Computed values

DFT-PBEsol run on tetragonal NiAgRu₂ (I4/mmm, No. 139) finished: θD from the mean sound velocity = 376.4 K